Crystal  Case  Method  Remark  Adsorption energy (negative if bound) [eV]
propene adsorbed on α-cristobalite SiO2(101) with 4.9 single silanols per nm²  coverage 0.61 per nm², intact  ωB97M-V//r²SCAN+rVV10  the same calculation in r2SCAN+rVV10 missed its lab check  -0.44